Simulation summary

isolated slab with 8 metal-atom layers built from bulk ferroelectric Pca21 HfO₂ in the (011) orientation, [001] polar axis, nitrogen replacing surface oxygen, 1 × (2 N for 3 O) per face per 37 Å²; r²SCAN+rVV10 (remark: not checked against measurements; includes the effect of the field from its faces' net charge; the bare film is only metastable); net energy cost per swap of 3 O in the bare film for 2 N, supplied by NH₃ with loss of H₂O (negative if downhill) 4.245 eV
free-standing Hf₀.₅Zr₀.₅O₂ slab (parent phase: tetragonal P42/nmc, orientation: (101), cation layers: 5), 3.6 × 3.6 × 5.2 Å cell setting, Hf/Zr ordered in alternate layers, substitutional NH on 4 O site(s) per 45 Å² of each surface; one-shot HSE06 on r²SCAN+rVV10 orbitals and geometries (remark: not checked against measurements; the bare film is only metastable); E_sub per O replaced by NH (referenced to the clean slab, NH₃ consumed, H₂O formed, negative if favored) 0.970 eV
isolated slab with 6 metal-atom layers built from bulk ferroelectric Pca21 ZrO₂ in the (001) orientation, polar along c, each face carrying 1 H₂O per 27 Å² cell, with 1 H⁺ fewer on the positive face and 1 more on the negative face; PBEsol on r²SCAN+rVV10 geometries (remark: not checked against measurements; rough, as the bare film leaves this phase); H₂O adsorption energy per cell relative to the bare film (negative = favorable) -2.468 eV